Computed values

Ba7Sc6Al2O19 (No. 194)
functional: r2SCAN
mean net atomic charge of Ba from Bader analysis: 1.54 e
mean net atomic charge of Sc from Bader analysis: 2.06 e
mean net atomic charge of Al from Bader analysis: 2.55 e
mean net atomic charge of O from Bader analysis: -1.49 e

TiCuZn2 (No. 216)
functional: r2SCAN
mean net atomic charge of Ti from Bader analysis: 1.29 e
mean net atomic charge of Cu from Bader analysis: -0.70 e
mean net atomic charge of Zn from Bader analysis: -0.29 e

Ag2Pb3Se4 (No. 12)
functional: r²SCAN+rVV10
mean net atomic charge of Ag from Bader analysis: 0.26 e
mean net atomic charge of Pb from Bader analysis: 0.95 e
mean net atomic charge of Se from Bader analysis: -0.85 e

forsterite (magnesium orthosilicate)
functional: r2SCAN
mean net atomic charge of Mg from Bader analysis: 1.77 e
mean net atomic charge of Si from Bader analysis: 3.30 e
mean net atomic charge of O from Bader analysis: -1.71 e